Q: What does AM05 give for tetragonal Co$_2$NiAg in I4/mmm?
A: The magnetic moment is 0.98 μB/atom.